Relaxed structures from a DFT study of O3 adsorbed on Ir(111) precovered with 1.9 (Cp) per nm²

They can include metastable forms and reference structures, such as a clean host or a free molecule. Learned potentials proposed many of the starting structures, and made any amorphous part.

A slab (C15H15Ir150O3), relaxed in rev-vdW-DF2 with the first 100 atoms held:
183
Lattice="13.643 0 0 -6.8215 11.8152 0 0 0 27.5" pbc="T T F"
Ir 1.364 0.788 6
Ir 4.093 0.788 6
Ir 6.821 0.788 6
Ir 9.55 0.788 6
Ir 12.279 0.788 6
Ir 0 3.151 6
Ir 2.729 3.151 6
Ir 5.457 3.151 6
Ir 8.186 3.151 6
Ir 10.914 3.151 6
Ir -1.364 5.514 6
Ir 1.364 5.514 6
Ir 4.093 5.514 6
Ir 6.822 5.514 6
Ir 9.55 5.514 6
Ir -2.729 7.877 6
Ir 0 7.877 6
Ir 2.729 7.877 6
Ir 5.457 7.877 6
Ir 8.186 7.877 6
Ir -4.093 10.24 6
Ir -1.364 10.24 6
Ir 1.364 10.24 6
Ir 4.093 10.24 6
Ir 6.822 10.24 6
Ir 0 0 8.228
Ir 2.729 0 8.228
Ir 5.457 0 8.228
Ir 8.186 0 8.228
Ir 10.914 0 8.228
Ir -1.364 2.363 8.228
Ir 1.364 2.363 8.228
Ir 4.093 2.363 8.228
Ir 6.822 2.363 8.228
Ir 9.55 2.363 8.228
Ir -2.729 4.726 8.228
Ir 0 4.726 8.228
Ir 2.729 4.726 8.228
Ir 5.457 4.726 8.228
Ir 8.186 4.726 8.228
Ir -4.093 7.089 8.228
Ir -1.364 7.089 8.228
Ir 1.364 7.089 8.228
Ir 4.093 7.089 8.228
Ir 6.821 7.089 8.228
Ir -5.457 9.452 8.228
Ir -2.729 9.452 8.228
Ir 0 9.452 8.228
Ir 2.729 9.452 8.228
Ir 5.457 9.452 8.228
Ir 0 1.575 10.456
Ir 2.729 1.575 10.456
Ir 5.457 1.575 10.456
Ir 8.186 1.575 10.456
Ir 10.914 1.575 10.456
Ir -1.364 3.938 10.456
Ir 1.364 3.938 10.456
Ir 4.093 3.938 10.456
Ir 6.822 3.938 10.456
Ir 9.55 3.938 10.456
Ir -2.729 6.301 10.456
Ir 0 6.301 10.456
Ir 2.729 6.301 10.456
Ir 5.457 6.301 10.456
Ir 8.186 6.301 10.456
Ir -4.093 8.665 10.456
Ir -1.364 8.665 10.456
Ir 1.364 8.665 10.456
Ir 4.093 8.665 10.456
Ir 6.821 8.665 10.456
Ir -5.457 11.027 10.456
Ir -2.729 11.027 10.456
Ir 0 11.027 10.456
Ir 2.729 11.027 10.456
Ir 5.457 11.027 10.456
Ir 1.364 0.788 12.684
Ir 4.093 0.788 12.684
Ir 6.821 0.788 12.684
Ir 9.55 0.788 12.684
Ir 12.279 0.788 12.684
Ir 0 3.151 12.684
Ir 2.729 3.151 12.684
Ir 5.457 3.151 12.684
Ir 8.186 3.151 12.684
Ir 10.914 3.151 12.684
Ir -1.364 5.514 12.684
Ir 1.364 5.514 12.684
Ir 4.093 5.514 12.684
Ir 6.822 5.514 12.684
Ir 9.55 5.514 12.684
Ir -2.729 7.877 12.684
Ir 0 7.877 12.684
Ir 2.729 7.877 12.684
Ir 5.457 7.877 12.684
Ir 8.186 7.877 12.684
Ir -4.093 10.24 12.684
Ir -1.364 10.24 12.684
Ir 1.364 10.24 12.684
Ir 4.093 10.24 12.684
Ir 6.822 10.24 12.684
Ir 2.731 0.044 14.927
Ir 5.439 0.009 14.944
Ir 8.182 0.009 14.898
Ir -1.356 2.359 14.889
Ir 1.382 2.364 14.948
Ir 4.082 2.351 14.943
Ir 6.813 2.365 14.906
Ir 9.542 2.355 14.898
Ir -2.721 4.715 14.892
Ir -0.004 4.725 14.901
Ir 2.715 4.723 14.906
Ir 5.47 4.721 14.899
Ir 8.165 4.713 14.905
Ir -1.349 7.084 14.905
Ir 1.352 7.082 14.892
Ir 4.094 7.095 14.894
Ir 6.825 7.102 14.897
Ir 9.549 7.086 14.871
Ir -2.737 9.482 14.916
Ir -0.001 9.454 14.884
Ir 2.736 9.452 14.898
Ir 5.461 9.458 14.912
Ir 8.164 9.467 14.939
Ir 4.113 11.812 14.908
Ir 6.826 11.797 14.959
Ir 4.097 3.999 17.038
Ir 9.57 3.953 17.048
Ir -2.758 6.309 17.042
Ir 2.747 6.324 17.038
Ir 5.457 6.29 17.044
Ir -4.086 8.579 17.04
Ir 2.706 11.035 17.048
Ir -0.053 1.564 17.057
Ir 8.214 1.565 17.135
Ir 10.914 1.584 17.068
Ir -1.403 3.933 17.14
Ir 8.204 6.303 17.065
Ir -1.36 8.666 17.068
Ir 1.349 8.684 17.061
Ir 4.051 8.656 17.12
Ir -5.391 11.001 17.142
Ir 0.019 10.985 17.053
Ir 2.718 1.637 17.175
Ir 5.486 1.564 17.223
Ir 1.346 3.985 17.214
Ir -2.721 10.965 17.158
Ir 6.842 3.966 17.273
Ir -0.02 6.342 17.27
Ir 6.825 8.64 17.266
Ir 5.446 11.039 17.303
O 2.596 1.705 18.962
O -3.319 10.925 19.037
O -4.732 10.973 19.036
C 7.742 1.853 19.186
C 0.458 3.665 19.247
C -0.912 4.246 19.187
C 4.433 8.922 19.187
C 6.367 1.274 19.261
C 5.403 2.329 19.305
C 7.541 3.333 19.271
C 6.134 3.622 19.318
C 1.432 4.715 19.292
C -0.707 5.725 19.274
C 0.7 6.013 19.315
C 5.769 8.28 19.277
C 6.788 9.279 19.342
C 4.698 10.39 19.293
C 6.114 10.613 19.352
H 6.173 0.267 19.634
H 0.668 2.652 19.593
H 5.9 7.254 19.624
H 4.384 2.208 19.679
H 8.313 3.995 19.668
H 2.43 4.6 19.716
H -1.476 6.391 19.669
H 3.952 11.078 19.694
H 8.521 1.408 19.817
H -1.686 3.798 19.822
H 5.702 4.519 19.765
H 1.129 6.914 19.755
H 3.615 8.499 19.782
H 7.767 9.133 19.795
H 6.592 11.483 19.802

A slab (C15H15Ir150O3), relaxed in rev-vdW-DF2 with the first 100 atoms held:
183
Lattice="13.643 0 0 -6.8215 11.8152 0 0 0 27.5" pbc="T T F"
Ir 1.364 0.788 6
Ir 4.093 0.788 6
Ir 6.821 0.788 6
Ir 9.55 0.788 6
Ir 12.279 0.788 6
Ir 0 3.151 6
Ir 2.729 3.151 6
Ir 5.457 3.151 6
Ir 8.186 3.151 6
Ir 10.914 3.151 6
Ir -1.364 5.514 6
Ir 1.364 5.514 6
Ir 4.093 5.514 6
Ir 6.822 5.514 6
Ir 9.55 5.514 6
Ir -2.729 7.877 6
Ir 0 7.877 6
Ir 2.729 7.877 6
Ir 5.457 7.877 6
Ir 8.186 7.877 6
Ir -4.093 10.24 6
Ir -1.364 10.24 6
Ir 1.364 10.24 6
Ir 4.093 10.24 6
Ir 6.822 10.24 6
Ir 0 0 8.228
Ir 2.729 0 8.228
Ir 5.457 0 8.228
Ir 8.186 0 8.228
Ir 10.914 0 8.228
Ir -1.364 2.363 8.228
Ir 1.364 2.363 8.228
Ir 4.093 2.363 8.228
Ir 6.822 2.363 8.228
Ir 9.55 2.363 8.228
Ir -2.729 4.726 8.228
Ir 0 4.726 8.228
Ir 2.729 4.726 8.228
Ir 5.457 4.726 8.228
Ir 8.186 4.726 8.228
Ir -4.093 7.089 8.228
Ir -1.364 7.089 8.228
Ir 1.364 7.089 8.228
Ir 4.093 7.089 8.228
Ir 6.821 7.089 8.228
Ir -5.457 9.452 8.228
Ir -2.729 9.452 8.228
Ir 0 9.452 8.228
Ir 2.729 9.452 8.228
Ir 5.457 9.452 8.228
Ir 0 1.575 10.456
Ir 2.729 1.575 10.456
Ir 5.457 1.575 10.456
Ir 8.186 1.575 10.456
Ir 10.914 1.575 10.456
Ir -1.364 3.938 10.456
Ir 1.364 3.938 10.456
Ir 4.093 3.938 10.456
Ir 6.822 3.938 10.456
Ir 9.55 3.938 10.456
Ir -2.729 6.301 10.456
Ir 0 6.301 10.456
Ir 2.729 6.301 10.456
Ir 5.457 6.301 10.456
Ir 8.186 6.301 10.456
Ir -4.093 8.665 10.456
Ir -1.364 8.665 10.456
Ir 1.364 8.665 10.456
Ir 4.093 8.665 10.456
Ir 6.821 8.665 10.456
Ir -5.457 11.027 10.456
Ir -2.729 11.027 10.456
Ir 0 11.027 10.456
Ir 2.729 11.027 10.456
Ir 5.457 11.027 10.456
Ir 1.364 0.788 12.684
Ir 4.093 0.788 12.684
Ir 6.821 0.788 12.684
Ir 9.55 0.788 12.684
Ir 12.279 0.788 12.684
Ir 0 3.151 12.684
Ir 2.729 3.151 12.684
Ir 5.457 3.151 12.684
Ir 8.186 3.151 12.684
Ir 10.914 3.151 12.684
Ir -1.364 5.514 12.684
Ir 1.364 5.514 12.684
Ir 4.093 5.514 12.684
Ir 6.822 5.514 12.684
Ir 9.55 5.514 12.684
Ir -2.729 7.877 12.684
Ir 0 7.877 12.684
Ir 2.729 7.877 12.684
Ir 5.457 7.877 12.684
Ir 8.186 7.877 12.684
Ir -4.093 10.24 12.684
Ir -1.364 10.24 12.684
Ir 1.364 10.24 12.684
Ir 4.093 10.24 12.684
Ir 6.822 10.24 12.684
Ir 8.185 0.016 14.898
Ir 1.385 2.342 14.914
Ir 4.092 2.336 14.946
Ir 6.817 2.356 14.906
Ir 9.528 2.35 14.907
Ir 12.273 2.365 14.873
Ir -2.736 4.75 14.902
Ir -0.003 4.739 14.897
Ir 2.73 4.722 14.884
Ir 5.462 4.719 14.897
Ir 8.177 4.72 14.897
Ir -4.092 7.087 14.9
Ir -1.37 7.078 14.894
Ir 1.354 7.075 14.899
Ir 4.097 7.096 14.898
Ir 6.826 7.109 14.91
Ir 0 9.446 14.896
Ir -2.728 9.469 14.942
Ir 2.736 9.45 14.894
Ir 5.464 9.451 14.914
Ir -4.056 11.796 14.923
Ir -1.379 11.808 14.943
Ir 4.103 11.811 14.898
Ir 6.825 11.787 14.937
Ir 8.171 9.464 14.959
Ir -0.07 1.63 17.04
Ir -1.374 3.908 17.037
Ir 1.391 8.667 17.042
Ir 0.054 10.992 17.041
Ir 2.715 11.035 17.044
Ir 10.921 1.591 17.061
Ir 1.37 3.945 17.063
Ir 9.56 3.945 17.051
Ir 4.064 3.975 17.054
Ir 6.823 3.965 17.138
Ir 2.731 6.279 17.065
Ir 5.454 6.275 17.053
Ir 8.18 6.29 17.068
Ir -4.13 8.622 17.054
Ir -1.322 8.63 17.099
Ir 4.066 8.63 17.12
Ir -5.447 11.099 17.14
Ir 2.68 1.615 17.155
Ir 5.455 1.6 17.224
Ir -2.685 10.973 17.183
Ir 8.214 1.578 17.276
Ir -2.754 6.288 17.265
Ir 0.029 6.28 17.273
Ir 6.821 8.65 17.311
Ir 5.441 11.042 17.256
O 2.33 1.119 19.035
O -2.708 10.789 18.963
O -5.145 11.681 19.033
C 6.832 3.408 19.19
C -1.319 8.111 19.17
C 4.479 8.829 19.188
C 6.066 1.145 19.304
C 7.552 1.127 19.319
C 5.64 2.51 19.262
C 8.01 2.489 19.276
C -0.636 5.821 19.318
C -2.127 5.859 19.312
C -2.527 7.24 19.259
C -0.161 7.175 19.278
C 5.883 8.328 19.298
C 4.588 10.308 19.273
C 5.963 10.693 19.339
C 6.782 9.444 19.355
H 4.672 2.849 19.633
H 3.764 10.935 19.615
H 5.452 0.324 19.681
H 8.969 2.82 19.678
H 6.106 7.338 19.7
H 0.802 7.493 19.679
H -3.472 7.616 19.655
H -1.318 9.041 19.748
H 8.108 0.3 19.762
H 6.837 4.303 19.823
H -0.085 4.986 19.753
H -2.717 5.064 19.769
H 3.702 8.332 19.779
H 7.774 9.428 19.807
H 6.323 11.615 19.791

A slab (C15H15Ir150O3), relaxed in rev-vdW-DF2 with the first 100 atoms held:
183
Lattice="13.643 0 0 -6.8215 11.8152 0 0 0 27.5" pbc="T T F"
Ir 1.364 0.788 6
Ir 4.093 0.788 6
Ir 6.821 0.788 6
Ir 9.55 0.788 6
Ir 12.279 0.788 6
Ir 0 3.151 6
Ir 2.729 3.151 6
Ir 5.457 3.151 6
Ir 8.186 3.151 6
Ir 10.914 3.151 6
Ir -1.364 5.514 6
Ir 1.364 5.514 6
Ir 4.093 5.514 6
Ir 6.822 5.514 6
Ir 9.55 5.514 6
Ir -2.729 7.877 6
Ir 0 7.877 6
Ir 2.729 7.877 6
Ir 5.457 7.877 6
Ir 8.186 7.877 6
Ir -4.093 10.24 6
Ir -1.364 10.24 6
Ir 1.364 10.24 6
Ir 4.093 10.24 6
Ir 6.822 10.24 6
Ir 0 0 8.228
Ir 2.729 0 8.228
Ir 5.457 0 8.228
Ir 8.186 0 8.228
Ir 10.914 0 8.228
Ir -1.364 2.363 8.228
Ir 1.364 2.363 8.228
Ir 4.093 2.363 8.228
Ir 6.822 2.363 8.228
Ir 9.55 2.363 8.228
Ir -2.729 4.726 8.228
Ir 0 4.726 8.228
Ir 2.729 4.726 8.228
Ir 5.457 4.726 8.228
Ir 8.186 4.726 8.228
Ir -4.093 7.089 8.228
Ir -1.364 7.089 8.228
Ir 1.364 7.089 8.228
Ir 4.093 7.089 8.228
Ir 6.821 7.089 8.228
Ir -5.457 9.452 8.228
Ir -2.729 9.452 8.228
Ir 0 9.452 8.228
Ir 2.729 9.452 8.228
Ir 5.457 9.452 8.228
Ir 0 1.575 10.456
Ir 2.729 1.575 10.456
Ir 5.457 1.575 10.456
Ir 8.186 1.575 10.456
Ir 10.914 1.575 10.456
Ir -1.364 3.938 10.456
Ir 1.364 3.938 10.456
Ir 4.093 3.938 10.456
Ir 6.822 3.938 10.456
Ir 9.55 3.938 10.456
Ir -2.729 6.301 10.456
Ir 0 6.301 10.456
Ir 2.729 6.301 10.456
Ir 5.457 6.301 10.456
Ir 8.186 6.301 10.456
Ir -4.093 8.665 10.456
Ir -1.364 8.665 10.456
Ir 1.364 8.665 10.456
Ir 4.093 8.665 10.456
Ir 6.821 8.665 10.456
Ir -5.457 11.027 10.456
Ir -2.729 11.027 10.456
Ir 0 11.027 10.456
Ir 2.729 11.027 10.456
Ir 5.457 11.027 10.456
Ir 1.364 0.788 12.684
Ir 4.093 0.788 12.684
Ir 6.821 0.788 12.684
Ir 9.55 0.788 12.684
Ir 12.279 0.788 12.684
Ir 0 3.151 12.684
Ir 2.729 3.151 12.684
Ir 5.457 3.151 12.684
Ir 8.186 3.151 12.684
Ir 10.914 3.151 12.684
Ir -1.364 5.514 12.684
Ir 1.364 5.514 12.684
Ir 4.093 5.514 12.684
Ir 6.822 5.514 12.684
Ir 9.55 5.514 12.684
Ir -2.729 7.877 12.684
Ir 0 7.877 12.684
Ir 2.729 7.877 12.684
Ir 5.457 7.877 12.684
Ir 8.186 7.877 12.684
Ir -4.093 10.24 12.684
Ir -1.364 10.24 12.684
Ir 1.364 10.24 12.684
Ir 4.093 10.24 12.684
Ir 6.822 10.24 12.684
Ir 1.36 2.371 14.84
Ir 2.733 0.014 14.895
Ir 8.202 0 14.915
Ir -1.353 2.371 14.923
Ir 4.099 2.382 14.905
Ir 6.822 2.378 14.899
Ir 9.552 2.366 14.894
Ir -2.727 4.726 14.908
Ir -0.009 4.72 14.911
Ir 2.732 4.718 14.918
Ir 5.459 4.725 14.908
Ir 8.181 4.707 14.924
Ir -4.081 7.077 14.895
Ir -1.381 7.079 14.903
Ir 1.368 7.098 14.896
Ir 4.103 7.1 14.926
Ir 6.816 7.08 14.892
Ir 0.006 9.448 14.898
Ir 5.44 9.441 14.904
Ir -5.465 9.475 14.916
Ir -2.724 9.474 14.911
Ir 2.732 9.454 14.909
Ir -6.805 11.811 14.939
Ir -1.379 11.809 14.925
Ir 4.083 11.809 14.902
Ir 5.45 1.547 17.04
Ir 10.916 1.561 17.047
Ir 0.018 6.322 17.041
Ir 2.691 6.292 17.034
Ir 8.187 6.333 17.032
Ir -4.096 8.622 17.042
Ir 5.475 11.037 17.049
Ir -0.025 1.549 17.134
Ir 2.732 1.613 17.061
Ir 8.186 1.578 17.064
Ir 9.544 3.915 17.136
Ir 1.357 3.96 17.111
Ir 5.478 6.323 17.142
Ir -1.363 8.677 17.066
Ir 6.822 8.655 17.066
Ir -0.024 11.041 17.054
Ir 1.331 8.659 17.152
Ir -5.44 10.976 17.186
Ir -2.754 11.011 17.183
Ir -1.365 3.935 17.266
Ir 4.089 3.949 17.256
Ir 6.84 3.926 17.277
Ir -2.734 6.332 17.279
Ir 4.098 8.662 17.271
Ir 2.704 11.061 17.272
O 1.354 2.346 18.422
O -4.812 11.014 19.061
O -3.392 11.08 19.064
C 10.041 4.218 19.191
C 5.443 5.724 19.192
C 1.836 8.979 19.196
C 4.694 3.443 19.303
C 6.183 3.442 19.315
C 11.421 3.647 19.27
C -1.255 4.708 19.31
C 4.256 4.812 19.261
C 6.624 4.809 19.274
C 10.24 5.702 19.274
C -1.996 6.001 19.316
C 3.214 8.404 19.271
C 4.185 9.463 19.313
C 2.037 10.46 19.274
C 3.444 10.755 19.314
H 4.109 2.623 19.724
H 11.609 2.647 19.662
H -0.256 4.61 19.735
H 3.291 5.135 19.657
H 7.567 5.155 19.693
H 9.482 6.371 19.685
H 3.386 7.412 19.686
H 1.265 11.118 19.675
H 3.873 11.658 19.75
H 6.752 2.622 19.755
H 9.283 3.765 19.842
H -1.578 6.905 19.759
H 1.068 8.54 19.845
H 5.18 9.376 19.753
H 5.457 6.602 19.851

A slab (C15H15Ir150O3), relaxed in rev-vdW-DF2 with the first 100 atoms held:
183
Lattice="13.643 0 0 -6.8215 11.8152 0 0 0 27.5" pbc="T T F"
Ir 1.364 0.788 6
Ir 4.093 0.788 6
Ir 6.821 0.788 6
Ir 9.55 0.788 6
Ir 12.279 0.788 6
Ir 0 3.151 6
Ir 2.729 3.151 6
Ir 5.457 3.151 6
Ir 8.186 3.151 6
Ir 10.914 3.151 6
Ir -1.364 5.514 6
Ir 1.364 5.514 6
Ir 4.093 5.514 6
Ir 6.822 5.514 6
Ir 9.55 5.514 6
Ir -2.729 7.877 6
Ir 0 7.877 6
Ir 2.729 7.877 6
Ir 5.457 7.877 6
Ir 8.186 7.877 6
Ir -4.093 10.24 6
Ir -1.364 10.24 6
Ir 1.364 10.24 6
Ir 4.093 10.24 6
Ir 6.822 10.24 6
Ir 0 0 8.228
Ir 2.729 0 8.228
Ir 5.457 0 8.228
Ir 8.186 0 8.228
Ir 10.914 0 8.228
Ir -1.364 2.363 8.228
Ir 1.364 2.363 8.228
Ir 4.093 2.363 8.228
Ir 6.822 2.363 8.228
Ir 9.55 2.363 8.228
Ir -2.729 4.726 8.228
Ir 0 4.726 8.228
Ir 2.729 4.726 8.228
Ir 5.457 4.726 8.228
Ir 8.186 4.726 8.228
Ir -4.093 7.089 8.228
Ir -1.364 7.089 8.228
Ir 1.364 7.089 8.228
Ir 4.093 7.089 8.228
Ir 6.821 7.089 8.228
Ir -5.457 9.452 8.228
Ir -2.729 9.452 8.228
Ir 0 9.452 8.228
Ir 2.729 9.452 8.228
Ir 5.457 9.452 8.228
Ir 0 1.575 10.456
Ir 2.729 1.575 10.456
Ir 5.457 1.575 10.456
Ir 8.186 1.575 10.456
Ir 10.914 1.575 10.456
Ir -1.364 3.938 10.456
Ir 1.364 3.938 10.456
Ir 4.093 3.938 10.456
Ir 6.822 3.938 10.456
Ir 9.55 3.938 10.456
Ir -2.729 6.301 10.456
Ir 0 6.301 10.456
Ir 2.729 6.301 10.456
Ir 5.457 6.301 10.456
Ir 8.186 6.301 10.456
Ir -4.093 8.665 10.456
Ir -1.364 8.665 10.456
Ir 1.364 8.665 10.456
Ir 4.093 8.665 10.456
Ir 6.821 8.665 10.456
Ir -5.457 11.027 10.456
Ir -2.729 11.027 10.456
Ir 0 11.027 10.456
Ir 2.729 11.027 10.456
Ir 5.457 11.027 10.456
Ir 1.364 0.788 12.684
Ir 4.093 0.788 12.684
Ir 6.821 0.788 12.684
Ir 9.55 0.788 12.684
Ir 12.279 0.788 12.684
Ir 0 3.151 12.684
Ir 2.729 3.151 12.684
Ir 5.457 3.151 12.684
Ir 8.186 3.151 12.684
Ir 10.914 3.151 12.684
Ir -1.364 5.514 12.684
Ir 1.364 5.514 12.684
Ir 4.093 5.514 12.684
Ir 6.822 5.514 12.684
Ir 9.55 5.514 12.684
Ir -2.729 7.877 12.684
Ir 0 7.877 12.684
Ir 2.729 7.877 12.684
Ir 5.457 7.877 12.684
Ir 8.186 7.877 12.684
Ir -4.093 10.24 12.684
Ir -1.364 10.24 12.684
Ir 1.364 10.24 12.684
Ir 4.093 10.24 12.684
Ir 6.822 10.24 12.684
Ir 1.361 2.364 14.837
Ir 8.194 0.002 14.888
Ir 10.917 0.004 14.905
Ir 12.272 2.345 14.924
Ir 4.09 2.372 14.905
Ir 6.824 2.374 14.888
Ir 9.57 2.363 14.899
Ir -2.721 4.73 14.889
Ir 0.013 4.745 14.932
Ir 2.728 4.714 14.918
Ir 5.457 4.722 14.905
Ir 8.169 4.707 14.905
Ir -4.088 7.09 14.883
Ir -1.366 7.09 14.906
Ir 1.355 7.085 14.897
Ir 4.095 7.086 14.899
Ir 6.817 7.083 14.888
Ir -0.009 9.441 14.893
Ir -5.463 9.489 14.936
Ir -2.714 9.479 14.95
Ir 2.731 9.456 14.896
Ir 5.463 9.465 14.907
Ir -1.391 11.803 14.925
Ir -6.814 11.81 14.964
Ir -4.093 11.798 14.99
Ir 5.48 1.583 17.03
Ir 8.174 1.584 17.038
Ir -1.398 3.933 17.049
Ir 2.717 6.318 17.043
Ir 8.204 6.309 17.046
Ir -4.125 8.612 17.044
Ir 1.388 8.675 17.039
Ir 0.038 11.044 17.048
Ir 0.025 1.634 17.068
Ir 2.731 1.634 17.083
Ir 9.553 3.944 17.06
Ir 1.365 3.955 17.134
Ir -2.759 6.283 17.146
Ir 4.086 8.634 17.052
Ir 6.806 8.624 17.068
Ir 2.691 11.014 17.143
Ir 5.46 6.334 17.157
Ir -1.352 8.657 17.219
Ir -5.465 10.983 17.213
Ir -2.683 11.037 17.205
Ir 5.429 11.001 17.24
Ir 10.896 1.598 17.263
Ir 6.853 3.938 17.28
Ir 4.097 3.956 17.26
Ir 0.009 6.293 17.271
O 1.385 2.372 18.474
O -5.361 10.917 18.994
O -2.642 11.136 18.988
C 5.469 5.729 19.203
C -2.242 6.591 19.19
C -2.065 8.074 19.247
C 3.154 11.314 19.194
C 10.184 0.978 19.27
C 11.591 1.263 19.311
C 6.192 3.444 19.32
C 4.702 3.456 19.311
C 4.277 4.827 19.274
C 6.647 4.808 19.282
C -0.856 6.034 19.278
C 0.093 7.112 19.315
C -0.667 8.392 19.294
C 4.526 10.731 19.276
C 5.496 11.781 19.305
H -2.84 8.755 19.605
H 9.417 1.646 19.666
H 12.032 2.159 19.748
H 4.114 2.635 19.725
H -0.658 5.04 19.681
H 7.602 5.14 19.691
H 3.318 5.17 19.666
H -0.271 9.318 19.713
H 4.706 9.727 19.662
H 6.513 11.671 19.688
H 6.75 2.615 19.755
H -3.011 6.148 19.835
H 5.479 6.615 19.85
H 1.091 7.041 19.75
H 2.372 10.877 19.826

A slab (C15H15Ir150O3), relaxed in rev-vdW-DF2 with the first 100 atoms held:
183
Lattice="13.643 0 0 -6.8215 11.8152 0 0 0 30" pbc="T T F"
Ir 1.364 0.788 6
Ir 4.093 0.788 6
Ir 6.821 0.788 6
Ir 9.55 0.788 6
Ir 12.279 0.788 6
Ir 0 3.151 6
Ir 2.729 3.151 6
Ir 5.457 3.151 6
Ir 8.186 3.151 6
Ir 10.914 3.151 6
Ir -1.364 5.514 6
Ir 1.364 5.514 6
Ir 4.093 5.514 6
Ir 6.822 5.514 6
Ir 9.55 5.514 6
Ir -2.729 7.877 6
Ir 0 7.877 6
Ir 2.729 7.877 6
Ir 5.457 7.877 6
Ir 8.186 7.877 6
Ir -4.093 10.24 6
Ir -1.364 10.24 6
Ir 1.364 10.24 6
Ir 4.093 10.24 6
Ir 6.822 10.24 6
Ir 0 0 8.228
Ir 2.729 0 8.228
Ir 5.457 0 8.228
Ir 8.186 0 8.228
Ir 10.914 0 8.228
Ir -1.364 2.363 8.228
Ir 1.364 2.363 8.228
Ir 4.093 2.363 8.228
Ir 6.822 2.363 8.228
Ir 9.55 2.363 8.228
Ir -2.729 4.726 8.228
Ir 0 4.726 8.228
Ir 2.729 4.726 8.228
Ir 5.457 4.726 8.228
Ir 8.186 4.726 8.228
Ir -4.093 7.089 8.228
Ir -1.364 7.089 8.228
Ir 1.364 7.089 8.228
Ir 4.093 7.089 8.228
Ir 6.821 7.089 8.228
Ir -5.457 9.452 8.228
Ir -2.729 9.452 8.228
Ir 0 9.452 8.228
Ir 2.729 9.452 8.228
Ir 5.457 9.452 8.228
Ir 0 1.575 10.456
Ir 2.729 1.575 10.456
Ir 5.457 1.575 10.456
Ir 8.186 1.575 10.456
Ir 10.914 1.575 10.456
Ir -1.364 3.938 10.456
Ir 1.364 3.938 10.456
Ir 4.093 3.938 10.456
Ir 6.822 3.938 10.456
Ir 9.55 3.938 10.456
Ir -2.729 6.301 10.456
Ir 0 6.301 10.456
Ir 2.729 6.301 10.456
Ir 5.457 6.301 10.456
Ir 8.186 6.301 10.456
Ir -4.093 8.665 10.456
Ir -1.364 8.665 10.456
Ir 1.364 8.665 10.456
Ir 4.093 8.665 10.456
Ir 6.821 8.665 10.456
Ir -5.457 11.027 10.456
Ir -2.729 11.027 10.456
Ir 0 11.027 10.456
Ir 2.729 11.027 10.456
Ir 5.457 11.027 10.456
Ir 1.364 0.788 12.684
Ir 4.093 0.788 12.684
Ir 6.821 0.788 12.684
Ir 9.55 0.788 12.684
Ir 12.279 0.788 12.684
Ir 0 3.151 12.684
Ir 2.729 3.151 12.684
Ir 5.457 3.151 12.684
Ir 8.186 3.151 12.684
Ir 10.914 3.151 12.684
Ir -1.364 5.514 12.684
Ir 1.364 5.514 12.684
Ir 4.093 5.514 12.684
Ir 6.822 5.514 12.684
Ir 9.55 5.514 12.684
Ir -2.729 7.877 12.684
Ir 0 7.877 12.684
Ir 2.729 7.877 12.684
Ir 5.457 7.877 12.684
Ir 8.186 7.877 12.684
Ir -4.093 10.24 12.684
Ir -1.364 10.24 12.684
Ir 1.364 10.24 12.684
Ir 4.093 10.24 12.684
Ir 6.822 10.24 12.684
Ir 5.456 0.01 14.913
Ir 8.184 0.011 14.9
Ir 4.106 2.35 14.917
Ir -1.364 2.363 14.894
Ir 1.368 2.363 14.894
Ir 6.82 2.36 14.914
Ir 9.534 2.35 14.911
Ir -2.73 4.728 14.893
Ir 0 4.745 14.911
Ir 2.729 4.735 14.905
Ir 5.462 4.722 14.903
Ir 8.179 4.722 14.906
Ir -4.089 7.108 14.919
Ir -1.353 7.084 14.901
Ir 1.362 7.092 14.913
Ir 4.089 7.087 14.904
Ir 6.825 7.094 14.903
Ir -2.739 9.446 14.912
Ir 0.011 9.448 14.912
Ir 2.712 9.447 14.918
Ir 5.464 9.448 14.906
Ir -5.453 9.452 14.915
Ir -6.802 11.806 14.911
Ir -4.098 11.807 14.9
Ir 4.093 11.812 14.893
Ir -1.375 8.67 17.043
Ir -2.72 11.032 17.048
Ir -0.002 11.015 17.044
Ir -0.006 1.591 17.078
Ir 2.707 1.592 17.07
Ir 10.928 1.572 17.077
Ir -1.377 3.924 17.081
Ir 1.358 3.905 17.055
Ir 4.07 3.949 17.055
Ir 9.583 3.949 17.056
Ir 6.82 3.965 17.15
Ir -2.731 6.277 17.067
Ir 2.755 6.287 17.15
Ir 5.457 6.301 17.072
Ir 8.19 6.276 17.062
Ir 4.114 8.68 17.058
Ir 2.753 11.042 17.07
Ir 5.433 11.049 17.054
Ir 6.797 8.649 17.151
Ir 5.427 1.571 17.272
Ir 8.215 1.574 17.271
Ir -0.018 6.277 17.268
Ir -4.075 8.641 17.275
Ir 1.373 8.694 17.272
Ir -5.47 11.056 17.266
C 6.818 3.369 19.197
C 2.236 6.59 19.194
C 7.32 8.946 19.198
C 6.077 1.088 19.326
C 7.566 1.095 19.321
C 5.636 2.455 19.278
C 8.005 2.462 19.278
C 0.859 6.013 19.274
C -0.109 7.074 19.318
C 2.035 8.07 19.275
C 0.629 8.368 19.321
C 8.706 8.387 19.282
C -3.983 9.46 19.328
C 7.503 10.428 19.277
C -4.739 10.742 19.324
H 4.68 2.793 19.683
H 8.961 2.804 19.679
H 0.679 5.014 19.675
H 8.896 7.393 19.69
H 2.804 8.728 19.682
H 6.725 11.081 19.675
H 5.516 0.272 19.788
H 8.142 0.28 19.763
H 6.816 4.26 19.836
H 3.01 6.146 19.832
H -1.1 6.982 19.762
H 6.551 8.495 19.837
H 0.202 9.259 19.785
H -2.993 9.4 19.785
H -4.326 11.643 19.778
O -1.371 10.269 21.446
O -1.894 10.436 22.651
O -3.022 11.075 22.709
